First-principles data

- monoclinic HfO2 (space group P21/c), C on O's site next to La on Hf's site, charge -2, spin 1/2, on the O site with 4 Hf at a mean 2.20 Å, about C1 symmetry, nucleus: C with 3 Hf at 2.15 to 2.20 Å and 1 La at 2.37 Å, part of the defect and with the most spin: r2SCAN on HSE06 geometries local spin population from Voronoi analysis 0.703 electrons
- 4H-silicon carbide, pair made of a vanadium atom occupying a silicon lattice site and the fluorine interstitial, 4H polytype, charge -1, spin 1/2, on the hexagonal site of Si, about Cs symmetry, nucleus: C with 3 Si at 1.85 to 1.87 Å and 1 V at 1.99 Å, 1.99 Å from the atom with the most spin: r2SCAN on HSE06 geometries local spin population from Voronoi analysis 0.001 electrons
- diamond cubic silicon (space group Fd-3m), copper interstitial (Cu_i), charge 0, spin 1/2, about Td symmetry, nucleus: Si with 4 Si at 2.36 to 2.39 Å and 1 Cu at 2.42 Å, 2.42 Å from the atom with the most spin, mean of 4 alike: HSE06 (remark: probably depends on the cell's size) local spin population from Voronoi analysis 0.016 electrons, atomic s spin population ρs (PAW sphere) 0.003 electrons, site-projected net spin of p character (PAW sphere) -0.001 electrons, atomic d spin population ρd (PAW sphere) 0.004 electrons
- diamond-cubic germanium (space group Fd-3m), carbon–nitrogen complex (CGe–NGe), at the measured lattice, charge -2, spin 1/2, about C1 symmetry, nucleus: Ge with 4 Ge at 2.45 to 2.54 Å, 5.61 Å from the atom with the most spin: r2SCAN on HSE06 geometries (remark: probably depends on the cell's size) local spin population from Voronoi analysis 0.065 electrons
- alpha-quartz SiO2 (space group P3221), Mg on Si's site next to interstitial Li, charge +1, spin 1, about C2 symmetry, nucleus: Si with 4 O at 1.59 to 1.68 Å, 1.68 Å from the atom with the most spin, mean of 2 alike: r2SCAN on HSE06 geometries (remark: the ground state is unsure) local spin population from Voronoi analysis -0.015 electrons
- α-Al2O3 (space group R-3c), Hf on Al's site next to Si on Al's site, charge +1, spin 1/2, about C3 symmetry, nucleus: Hf with 6 O at 2.04 to 2.07 Å, part of the defect, 2.7 Å from the atom with the most spin: HSE06 (remark: this charge is never the stable one) local spin population from Voronoi analysis 0.118 electrons, atomic s spin population ρs (PAW sphere) 0.001 electrons, site-projected net spin of p character (PAW sphere) 0.002 electrons, atomic d spin population ρd (PAW sphere) 0.099 electrons
- HZO (space group Pc), titanium–yttrium complex (TiHf–YHf), polar orthorhombic phase, Hf and Zr in alternate (001) planes, charge 0, spin 1/2, about C1 symmetry, nucleus: Zr with 7 O at 2.03 to 2.29 Å, 2.27 Å from the atom with the most spin: PBEsol on HSE06 geometries (remark: a lower, rearranged state exists) local spin population from Voronoi analysis -0.004 electrons
- HfSiO4 (space group I41/amd), vanadium (V, which isn't a vacancy) on Hf's site, charge -2, spin 3/2, about C2v symmetry, nucleus: Si with 4 O at 1.60 to 1.64 Å, 3.73 Å from the atom with the most spin, mean of 2 alike: PBEsol on HSE06 geometries local spin population from Voronoi analysis 0.007 electrons
- C (space group Fd-3m), Hf on C's site, charge +1, spin 1/2, about Cs symmetry, nucleus: C with 4 C at 1.48 to 1.57 Å, 3.28 Å from the atom with the most spin, mean of 2 alike: r2SCAN on HSE06 geometries local spin population from Voronoi analysis 0.005 electrons
- monoclinic zirconia, nitrogen–niobium complex (NO–NbZr), charge -1, spin 1/2, on the O site with 4 Zr at a mean 2.21 Å, about C1 symmetry, nucleus: Zr with 7 O at 2.05 to 2.28 Å, 3.43 Å from the atom with the most spin: DD-PBE0 on HSE06 geometries local spin population from Voronoi analysis 0.006 electrons
- zinc-blende GaP (space group F-43m), Cd on Ga's site next to interstitial H, charge -1, spin 1/2, about C3v symmetry, nucleus: Ga with 4 P at 2.33 to 2.37 Å, 7.75 Å from the atom with the most spin, mean of 3 alike: HSE06 (remark: this charge is never the stable one) local spin population from Voronoi analysis 0.009 electrons, atomic s spin population ρs (PAW sphere) 0.003 electrons, site-projected net spin of p character (PAW sphere) 0.003 electrons, atomic d spin population ρd (PAW sphere) 0.002 electrons
- zinc-blende SiGe, nickel atom occupying a silicon lattice site (NiSi), an ordered alloy, charge +1, spin 1/2, about C3v symmetry, nucleus: Si with 4 Ge at 2.40 Å, 7.84 Å from the atom with the most spin, mean of 3 alike: DD-PBE0 on HSE06 geometries (remark: sensitive to the k-mesh) local spin population from Voronoi analysis 0.010 electrons